Q: What does HSE06 with spin-orbit coupling where it matters, over all directions give for ZnGa4GeSi3O15 (P21/m) (carriers: electrons)?
A: The effective mass of electrons is 0.48 m₀.